Formula; Symmetry; System; Functional; Remark; Result
gas-phase ion-pair formation e⁻ + AlHPh → AlH⁺ + Ph⁻ + e⁻; -; -; ωB97M-V//ωB97X-D3(BJ); not checked against measurements; thermochemical onset at 0 K 9.35 eV
single Al vacancy on Al₃Nb(001) (D0_22 phase, Al termination); -; bulk-terminated, minimum-surface-energy termination; RPBE; "not checked against measurements; this ideal face wouldn't be stable in equilibrium"; 300 °C effective formation energy referred to the bulk crystal at stoichiometry -0.09 eV
orthorhombic Pca2₁ HfO₂; -; film orientation (111), biaxial strain ε = -3%; DFT-PBEsol; not checked against measurements; "orientationally averaged static dielectric constant, clamped cell 20.9; static dielectric constant perpendicular to the film plane at constant strain 23.0; ⟨ε∞⟩ 5.16; εaa(0) at fixed strain, a being the long axis 18.5; static dielectric tensor component ε22 at constant strain 22.6; ε33^S (static, polar axis c) 21.7"
otherwise adsorbate-free Si(001)-(2×1); -; reaction H* + H* → H2(g) (recombinative desorption) at facing atoms of two dimer rows (Si-H and Ge-H), A = 2.36 nm² per surface cell; rev-vdW-DF2//r2SCAN+rVV10; "r2SCAN+rVV10 missed its lab check on barriers; a bare dimer is flat rather than buckled in some state; a spin crossing wasn't calculated; a state with two lone dangling bonds may have a lower, spin-polarized form; its electronic state is in doubt"; reverse barrier from the adsorbed products 0.33 eV
TaN; No. 189; F at a vacancy trap on the Ta sublattice, most stable of the nonequivalent Ta vacancy sites, F with 3 Ta and 6 N neighbors, including vacancy formation, F and Ta chemical potentials set by F₂ gas and pure Ta; DFT (r2SCAN); not checked against measurements; "dissolution energy neglecting zero-point vibrations 0.11 eV; heat of solution with zero-point correction 0.16 eV"
amorphous In-Ga-Zn-O (In:Ga:Zn = 1:1:4); -; O atom (neighbours Ga at 1.82 Å (which has 4 O), Zn at 1.97 Å (4 O), In at 2.08 Å (6 O)), defect-free quenched configuration #4, spectral broadening 1 eV, measured ZnO peak used as the energy calibration standard; LAK with a full core hole on r2SCAN geometries; "not checked against measurements; a learned potential made the glass"; "oxygen K-edge photoabsorption cross section at peak 1 of 4 0.95 Mb; O K-edge XAS peak cross-section (peak 2 of 4) 0.86 Mb; peak absorption cross section σ_peak at the oxygen K edge (3rd peak out of 4) 0.47 Mb; σ_peak (O K-edge, peak 4 of 4) 0.41 Mb"
the aqueous reaction HF + SiH2(OH)(SiH2PH2) → SiH2F(OH) + SiH3(PH2); -; undissociated molecules at 1 mol/L in pure water, no explicit solvent; PBE0-D3(BJ)/SMD//B3LYP-D4; "checked against only a few measurements; the continuum hydrates HF too weakly"; ΔG at 25 °C -125.4 kJ/mol
short-circuited TaC(111)/Hf₀.₅Zr₀.₅O₂(001)/TaC(111) capacitor with a polar Pca2_1 film and C-terminated electrodes; -; 8 cation planes thick, ordered alloy, rock-salt TaC strained to fit the film, single domain, polarization counted from cubic fluorite, at the interface that the polarization points toward; r2SCAN+rVV10; "not checked against measurements; an electrode reconstructed; an interface reacted; the film reconstructed here"; "density of atomic contacts across the interface between film-side Hf and electrode-side Ta 8.8 per nm²; length of the shortest contact between hafnium in the film and tantalum in the electrode 3.12 Å; average Hf(film)–Ta(electrode) contact distance 3.46 Å; density of atomic contacts across the interface between film-side Zr and electrode-side Ta 11.4 per nm²; length of the shortest contact between zirconium in the film and tantalum in the electrode 3.13 Å; average Zr(film)–Ta(electrode) contact distance 3.61 Å"